r2SCAN+rVV10 predicts that hexagonal ordered W$_{0.75}$Mo$_{0.25}$Se$_{2}$ (#187) has an electron density-of-states effective mass of 2.3 m₀, a conduction band effective density of states N$_{c}$ at 300 K of 8.6e+19 per cm³, an energy of the next conduction band above the lowest one of 0.14 eV, a m$_{h}$* of 1.1 m₀, a density-of-states mass m$_{d}$* for holes of 0.92 m₀ and a N$_{V}$ (300 K) of 2.2e+19 per cm³. r2SCAN meta-GGA gives Pd14AuAl (Amm2) an occupation n_4d per Pd atom of 9.3, a centre of gravity of the occupied Pd 4d states with respect to the Fermi energy of -2.52 eV, an occupation n_5d per Au atom of 9.7, a centre of gravity of the occupied Au 5d states with respect to the Fermi energy of -4.50 eV, an occupation n_3p per Al atom of 2.0 and a centre of gravity of the occupied Al 3p states with respect to the Fermi energy of -4.04 eV. r2SCAN meta-GGA predicts that IrZn3 (Pmmn) (remark: metallic, and in good metals electrons carry most of the heat) has a Pugh's ductility index (B/G) of 3.25, a longitudinal sound velocity of 4.30 km s⁻¹, a transverse sound velocity of 2.01 km s⁻¹, a mean sound speed of 2.26 km s⁻¹, a T$_{D}$ of 281 K and a minimum lattice thermal conductivity of 0.81 W m-1 K-1. r2SCAN+rVV10 gives triclinic C$_{12}$H$_{14}$N$_{2}$O$_{5}$ (#2) a d$_{NN}$(H–O) of 0.98 Å, a d$_{NN}$(C–H) of 1.08 Å, a d$_{NN}$(C–O) of 1.23 Å, a d$_{NN}$(C–N) of 1.34 Å and a NN C–C separation of 1.39 Å. r2SCAN+rVV10 gives K2GeSe4 (P21/c) a single-crystal elastic constant C44 of 13.7 GPa, a single-crystal elastic constant C55 of 8.0 GPa, a single-crystal elastic constant C66 of 7.7 GPa, a single-crystal elastic constant C15 of -1.9 GPa, a single-crystal elastic constant C25 of 4.4 GPa and a single-crystal elastic constant C35 of -2.8 GPa. r2SCAN+U gives trigonal SrCaNiF$_{6}$ (#163) an average Bader volume of Sr of 17.8 Å3, an average Bader volume of Ca of 11.7 Å3, an average Bader volume of Ni of 8.8 Å3 and an average Bader volume of F of 16.5 Å3. r2SCAN+rVV10 gives triclinic C$_{13}$H$_{9}$AlBCl$_{6}$N (#2) a volume per atom of 13.8 Å³/atom. r2SCAN+rVV10 gives monoclinic Ga$_{2}$SBr$_{2}$ (#11) a ⟨q$_{Bader}$⟩(Ga) of 0.93 e, a ⟨q$_{Bader}$⟩(S) of -0.83 e and a ⟨q$_{Bader}$⟩(Br) of -0.52 e. r2SCAN+U+rVV10 predicts that monoclinic FeHfCl$_{6}$ (#15) has a band gap pressure coefficient of -53.1 meV/GPa, a theoretical band gap volume deformation potential of 0.87 eV, a theoretical a$_{V}$ (lowest direct gap) of 0.70 eV, a relative change in magnetic moment per unit volumetric strain, (dM/M)/(dV/V) of 0.00 and a B of 16.3 GPa. r2SCAN+rVV10 gives Ba2SiAs2 (P21/c) a Si-site V$_{zz}$ of 1.82 ×10²¹ V/m² and a quadrupole asymmetry parameter for silicon of 0.87. r2SCAN+rVV10 predicts that Tl2YPuS4 (P2/m) has a centre of gravity of the occupied Pu 5f states with respect to the top of the valence band of -0.59 eV, an occupation n_3p per S atom of 4.6 and a centre of gravity of the occupied S 3p states with respect to the top of the valence band of -2.88 eV. r2SCAN meta-GGA predicts that tetragonal ordered LaAg$_{2}$Ga$_{0.5}$Al$_{1.5}$ (#115) has a L* (CIELAB colour) of 79, an a* of -1, a yellowness (b*) of 5 and a C* of 5. r2SCAN meta-GGA gives Sr2NiRhSn4 (Amm2) a formation energy from the elements of -0.59 eV/atom. r2SCAN meta-GGA predicts that orthorhombic LaCo$_{2}$In (#51) has an occupation n_5d per La atom of 2.4, a centre of gravity of the occupied La 5d states with respect to the Fermi energy of -2.30 eV, an occupation n_4f per La atom of 0.2, a centre of gravity of the occupied La 4f states with respect to the Fermi energy of -1.57 eV, an occupation n_3d per Co atom of 7.7 and a centre of gravity of the occupied Co 3d states with respect to the Fermi energy of -2.70 eV. r2SCAN meta-GGA predicts that orthorhombic ordered Zr$_{0.5}$Ti$_{0.5}$O$_{2}$ (#65) has an average Bader volume of Zr of 9.9 Å3, an average Bader volume of Ti of 7.1 Å3 and an average Bader volume of O of 13.2 Å3. r2SCAN+SOC predicts that monoclinic Hg$_{2}$SnF$_{8}$ (#12) has a hole-band spin splitting of 0.00 meV, a VB spin-splitting coefficient α of 0.00 eV Å, a magnitude of the conduction-band spin splitting of 0.00 meV and a conduction band spin splitting parameter α$_{c}$ of 0.00 eV Å.